Sr2CoAuN (P4/mmm), Ag substituting for Au, 1 in 6; LDA; N(E) within ~0.4 eV of EF 0.460 states/eV per atom
Hf8Sn (I4/mmm), (100) surface, 4.7 Å film; PBEsol; work function 3.62 eV
AlB2-type YB₂ (10-11) surface (P6/mmm), 6.8 Å thin film; SG4 (remark: doubtful: it includes the strain energy of another functional's geometry); E_surf 2.07 J m-2
hexagonal GaMnMoC (P6₃mc), substitutional Si on the C site (Si_{C}), 1 of 8 replaced; r2SCAN+rVV10 (remark: doubtful: it includes the strain energy of another functional's geometry); ΔE_sub 2.03 eV
Mg3Pb4S3Se4 (Cm), Sb substituting for Se (site 4 of 4), 1 in 12; AM05 (remark: doubtful); M_tot per cell 0.000 μB; maximum local spin moment 0.000 μB
MnFe2Ni3 (P4/mmm), Cu substituting for Ni (site 3 of 4), 16.7% Cu; WC; N(E) within ~0.4 eV of EF 0.994 states/eV per atom; near-EF spin polarization -0.41 %; M_tot per cell 15.88 μB; maximum local spin moment 2.608 μB
Rb2KRhCl6 (P-3m1), S substituting for Cl, 1 in 18; PBEsol (remark: doubtful); calculated width of the largest electronic gap close to EF 1.023 eV
AlAs (P42/mnm), Ge substituting for As, 1 in 16; r2SCAN; unit cell dimension a 6.881 Å; lattice parameter c 4.054 Å; average of the 4 shortest interatomic distances from the doping site 2.456 Å; volume change per atom 0.209 %
trigonal Pt₃TeSSe₄ (P3m1), substitutional Bi on the Te site (Bi_{Te}), 1 of 4 replaced; rVV10; N(E) within ~0.4 eV of EF 0.309 states/eV per atom
orthorhombic ordered In₀.₈₇₅Ga₀.₁₂₅P₀.₂₅As₀.₇₅ (Pmm2), neutral As-site vacancy (V_{As}) (site 3 of 4), supercell size: 32 atoms; r2SCAN+rVV10 (remark: doubtful: the moment doesn't fit the electron count, so bands are partly filled on this k-mesh); M_tot per cell 0.519 μB; maximum local spin moment 0.060 μB
ZnCd3Hg2O6 (Cm); r2SCAN; volume 14.3 Å^3/atom
MnMoP2 (P63/mmc), neutral Mo vacancy, 32-atom cell, from the pure elements; PBEsol; defect formation energy 3.20 eV